Simulation summary

According to r2SCAN, TiCo2Ni in P4/mmm, tetragonal has a volume of 11.6 Å³/atom.

According to r²SCAN+U+rVV10, MnGe2O6 in P42/mnm, tetragonal has a net moment of 0.33 μB/atom.